Simulation summary

Compound  Case  Theory  Shortest interfacial O-Ni bond, adsorbate O to substrate Ni [Å]
atomic O/Ni(111), clean surface  coverage 1.20 per nm²  RPBE  1.85